Simulation summary

formula, system, method, remark, interatomic distance d(Se-N) [Å], interatomic distance d(Se-O) [Å], bond angle ∠(N–Se–O) [degrees]
gaseous Se(NEt2)(OH)⁺, "doublet, cation of: (diethylamido)(hydroxo)selenium", ωB97X-D3(BJ), the ion is at best metastable, 1.781, 1.743, 99